DFT results

Crystal	Symmetry	Functional	States at Fermi level with spin-orbit coupling [per eV per atom]
TaPdZn2	P4/mmm	r2SCAN	0.37